Computed values

When MgAu2Al (P4/mmm) is calculated with DFT (LDA), the D(E) averaged from about 0.2 eV below to about 0.2 eV above E<sub>F</sub> is 0.254 states/eV per atom and the mean Fermi speed is 12.38 10⁵ m/s.
We ran PET-OMat-S (machine-learned potential) on hexagonal TiNiCuAl (P6<sub>3</sub>mc) and found that its bulk modulus K is 138 GPa.